adsorbate-free anatase TiO2(101), ordered monolayer of the carboxylic acid C13H23F3O2 (R-COOH → RCOO* + H*, R = 12,12,12-trifluorododecyl, H* on a surface anion), Γ = 2.58 molecules nm⁻², 1/cell
functional: optB88-vdW on rev-vdW-DF2 geometries
remark: this kind of calculation missed its lab check; such changes were mostly too negative
coating-induced vacuum level shift without band bending: -0.90 eV

hydroxylated monoclinic ZrO2 (-111) with a bridging OH coverage of 4.5 per nm², ordered monolayer of the silanetriol C18H40O3Si (O-H* + R-Si(OH)3 → O-Si(OH)2R* + H2O, R = octadecyl), Γ = 4.51 molecules nm⁻², 2/cell
functional: optB88-vdW on rev-vdW-DF2 geometries
remark: this kind of calculation missed its lab check; such changes were mostly too negative; the silanes aren't cross-linked; includes a rearrangement of the surface
coating-induced vacuum level shift without band bending: 0.74 eV

bare ZnO(10-10) in the wurtzite structure, ordered monolayer of the carboxylic acid C5H10O2 (R-COOH → RCOO* + H*, R = butyl, H* on a surface anion), Γ = 2.98 molecules nm⁻², 1/cell
functional: r²SCAN+rVV10 on rev-vdW-DF2 geometries
remark: this kind of calculation missed its lab check; such changes were mostly too negative
coating-induced vacuum level shift without band bending: -0.77 eV

uncoated rutile-phase SnO2(110), ordered monolayer of the amine C18H39N (R-NH2 → RNH2*, R = octadecyl), Γ = 2.33 molecules nm⁻², 1/cell
functional: BEEF-vdW on rev-vdW-DF2 geometries
remark: this kind of calculation missed its lab check; sensitive to the slab's thickness; such changes were mostly too negative
coating-induced vacuum level shift without band bending: -2.16 eV